Calculated properties

Formula	System	Theory	Remark	Decrease in IR intensity per cell (single-line equivalent, matched by peak height) [km/mol]
a-SiO2 (4.1 OH/nm²)	loss peak (mostly the bend of OH bonded to Mo and Si) in the infrared difference spectrum (after less before, reacting groups only, field normal to the surface, 20 cm-1 line width) of the step O-H* + O-MoOCl3* → (O)2MoOCl2* + HCl (earlier: MoOCl4 binds at O-H and loses Cl as HCl), 1.5 nm² supercell	r²SCAN+rVV10	not checked against measurements; one small patch, and a learned potential made the glass; the product may have lower forms	36
a-InGaZnO4 (6.9 OH/nm²)	loss peak (mostly the antisymmetric deformation of CH3 bonded to Sn; the lower in wavenumber of 2 such) in the infrared difference spectrum (after less before, reacting groups only, field normal to the surface, 20 cm-1 line width) of the step O-SnMe3* + H2O → O-SnMe2(OH)* + CH4 (earlier: SnMe4 binds at O-H and loses Me as CH4), 1.2 nm² supercell	r²SCAN+rVV10	not checked against measurements; one small patch, and a learned potential made the glass; the product may have lower forms	1.4
pristine Mo(110) slab	loss peak (mostly the antisymmetric stretch of H bonded to Mo and Si) in the infrared difference spectrum (after less before, reacting groups only, field normal to the surface, 20 cm-1 line width) of the step Cl* + SiH3* → SiH3Cl (earlier: SiH3Cl dissociates at its bond to Cl), 1.1 nm² supercell	r²SCAN+rVV10	not checked against measurements; the product may have lower forms	1.2